crystal & system & theory & remark & log₁₀ of the Arrhenius prefactor for the surface reaction starting from the adsorbed state, in s⁻¹, at 400 °C & common logarithm of the forward reaction rate coefficient (per second, from the adsorbed state) at 400 °C \\
\hline
a-TiO$_{2}$ with an OH site density of 4.1 sites/nm² & reaction MoCl5 → MoCl4* + Cl* at a full inhibitor layer of butylphosphonic acid (bound by BuPO3H2 + OH* → PC4H10O3* + H2O; 3.4 per nm²), 1.46 nm² surface unit cell, gas-phase pressure of 10 Pa & transition-state theory on r2SCAN+rVV10 & not checked against measurements; a higher saddle may lie on the way; an unconfirmed saddle; one patch of a glass that a learned potential made; with estimated vibrations & 11.2 & 1.1 \\